rev-vdW-DF2//r²SCAN+rVV10 run on CHF3/a-SiO2 (dried surface, strained exposed Si, 1.4 free OH nm⁻²), coverage 0.69 × 10¹⁴ cm⁻², molecular state (remark: the same calculation in r2SCAN+rVV10 missed its lab check; one small patch, and a learned potential made the glass; the surface is metastable, as it has a lower form) finished: adsorption energy (negative if bound) = -0.37 eV